Computed values

tetragonal (P42/nmc) HfO2 with Sr on 3.12% of the cation sites and compensating vacancies on 1.56% of the O sites (clamped to the polar phase's (001) plane at -2% biaxial strain, in its own lowest orientation, one quasi-random Hf31SrO63 cell) was studied in r2SCAN+rVV10 (remark: the tetragonal cell is distorted, and is tetragonal only on average), where its mean atomic charge of Sr from Bader analysis equals 1.60 e, its mean atomic charge of Hf from Bader analysis equals 2.73 e and its mean atomic charge of O from Bader analysis equals -1.37 e. AlH2Cp adsorbed on Al/Co-terminated CoAl(110) was studied in r2SCAN+rVV10//rev-vdW-DF2 (remark: the same calculation in rev-vdW-DF2 missed its lab check on binding energies; the slab's lower magnetic state isn't used), where its adsorption free energy in the harmonic approximation at 200 °C and 10 Pa equals -3.08 eV, its adsorption free energy in the harmonic approximation at 300 °C and 10 Pa equals -2.77 eV and its adsorption free energy in the harmonic approximation at 400 °C and 10 Pa equals -2.46 eV. Within harmonic transition-state theory on r2SCAN+rVV10//rev-vdW-DF2, the elementary step SiH2I* → SiH2* + I* at the Co/Si-terminated (100) surface of CoSi (remark: the same calculation in rev-vdW-DF2 missed its lab check on barriers; the saddle has no imaginary mode on a rigid slab; the slab's lower magnetic state isn't used) is found to have a log₁₀ of the forward rate constant k_f (s⁻¹) at 200 °C of 10.7, a log₁₀ of the forward rate constant k_f (s⁻¹) at 300 °C of 11.0, a log₁₀ of the forward rate constant k_f (s⁻¹) at 400 °C of 11.3 and a log10 of the reverse rate coefficient in s⁻¹ per surface site at 300 °C, for unit coverages of the reacting species of 12.1. the isolated neutral V–Sb diatomic system (lowest-energy state found, with respect to the isolated atoms) was studied in scalar-relativistic r2SCAN (remark: not checked against measurements), where its potential energy of interaction with the atoms 0.25 Å apart equals 11839.6 eV, its potential energy of interaction with the atoms 0.3 Å apart equals 7616.3 eV, its potential energy of interaction with the atoms 0.35 Å apart equals 5135.7 eV, its potential energy of interaction with the atoms 0.4 Å apart equals 3599.3 eV, its potential energy of interaction with the atoms 0.45 Å apart equals 2610.6 eV and its potential energy of interaction with the atoms 0.5 Å apart equals 1934.9 eV. Within GGA-PBEsol, Si-doped polar orthorhombic Hf0.5Zr0.5O2 (Pca2₁) with Si on 6.25% of cation sites ((111) layer biaxially strained by -1%, one Hf15Zr15Si2O64 quasirandom cell, no configurational averaging) (remark: not checked against measurements) is found to have a cell length a of 5.270 Å, a unit-cell parameter b of 4.983 Å and a unit-cell dimension along the c axis of 5.012 Å. tetragonal (P42/nmc) ZrO2 with Sc on 12.5% of the cation sites and Ta on 12.5% of the cation sites (stress-free, one quasi-random Zr24Sc4Ta4O64 cell) was studied in LDA (remark: the same calculation in r2SCAN+rVV10 missed its lab check), where its ΔE vs. Pca2_1 equals 26.6 meV per formula unit. the octahedral-to-trigonal-bipyramidal coordination change from singlet [Sc(OH)2(H2O)4]⁺ to singlet [Sc(OH)2(H2O)3]⁺ in water (balanced with H2O(l)) was studied in ωB97M-V/SMD//B3LYP-D4 with no outer waters (remark: not checked against measurements; a structure keeps a stray imaginary mode), where its change in standard Gibbs free energy at 25 °C equals 13.4 kJ/mol. Within r2SCAN+rVV10, tetrakis(dimethylamido)hafnium adsorbed on a full inhibitor layer of hexanethiol (bound by HexSH → C6H13S* + ½ H2; 5.7 per nm²) on clean (0001) facet of Ru (lateral cell area: 1.57 nm²) is found to have a d_min(Hf_molecule–H_inhibitor) of 3.40 Å, a height of the precursor Hf atom above the topmost heavy atom of the undisturbed layer of 4.2 Å and a net Bader charge on the adsorbed molecule of 0.02 e. Fe substituting for Ti at the I2 intrinsic stacking fault on (0001) in titanium (Ti) in P6_3/mmc, no. 194 was studied in r²SCAN (remark: not checked against measurements; this method probably overstates the magnetism), where its segregation energy at the site closest to the fault plane (negative = bound) equals -0.204 eV. atomic F adsorbed on bare monoclinic ZrO2(001) (coverage 0.93 per nm²) was studied in RPBE-D3//r2SCAN+rVV10 (remark: not checked against measurements; the surface is metastable, as it has a lower form; a bond of the surface opens), where its adsorbate binding energy E_b (more negative = stronger binding) equals -3.14 eV and its adsorption energy using one-half the total energy of free F2 as the zero equals -2.16 eV. La-doped monoclinic HfO2 (P21/c) with La on 6.25% of cation sites and charge-compensating vacancies on 1.56% of O sites (zero stress, one Hf30La2O63 special quasirandom structure (SQS)) was studied in r2SCAN+rVV10, where its density equals 9.907 g/cm3 and its effective polar-mode frequency equals 331 cm-1. A substitutional Ge impurity at the Hf site in hafnium silicate (HfSiO4) in I4_1/amd, no. 141 (charge 0, atom: O with 1 Si at 1.60 Å and 1 Hf at 2.02 Å, 2.7 Å from the defect) was studied in HSE06 ΔSCF on r2SCAN geometries (remark: such values missed their lab check), where its O 1s BE shift vs. pristine crystal equals -0.80 eV. Within PBE0-D3(BJ), gaseous Hf(NiPr2)4 is found to have a smallest Hf-N interatomic distance, central atom to ligand of 2.059 Å, an upper end of the range of central Hf to ligand N distances of 2.071 Å, an IAO partial charge of the central Hf atom of 1.34 e and a q(Hf) of the central atom from Bader analysis of 2.46 e. gaseous SeHMe (name: hydrido(methyl)selenium) was studied in CCSD(T)//ωB97X-D3(BJ) (remark: not checked against measurements), where its adiabatic IE equals 8.96 eV. A surface Hf atom (bonded to 6 O, and to Cl of the adsorbate; 1.3 Å below the adsorbate-free surface's top heavy atom; one of 4 alike) beside reacted SiCl4 (split into Cl3Si (on Hf and O) and Cl (on Hf)) on HfO2(-111) (monoclinic, clean surface) (coverage 0.76 × 10¹⁴ cm⁻²) was studied in r2SCAN ΔSCF on r2SCAN+rVV10 geometries (remark: its lab check passed, but had no case like this; other products may be lower; less sure for a transition metal in a compound), where its Hf 4f7/2 chemical shift referenced to the substrate's own Hf 4f7/2 line equals 0.13 eV, its initial-state part of BE(Hf 4f7/2) − BE(substrate Hf 4f7/2) equals 0.10 eV and its final-state term of ΔE_B(Hf 4f7/2) relative to the substrate peak equals 0.03 eV. Within HSE06 on r2SCAN+rVV10 geometries, monoclinic (P21/c) ZrO2 with La on 12.5% of the cation sites and compensating vacancies on 3.12% of the O sites (stress-free, one quasi-random Zr28La4O62 cell) (remark: not checked against measurements; the polar phase is strongly distorted) is found to have a highest occupied level relative to that of the polar Pca2_1 phase, aligned at the anions of -0.11 eV and a CBM relative to the polar Pca21 phase's CBM, anion-aligned of -0.16 eV.